SrHgSiS₄ (space group Ama2) by DFT (r2SCAN) → ρ 4.33 g cm⁻³, E_compound − E_competing phases -16 meV/atom, atomisation energy per atom 3.83 eV atom⁻¹
K₃PO₂S₂ (space group Pnma) by r²SCAN+rVV10 → heat of formation -1.81 eV atom⁻¹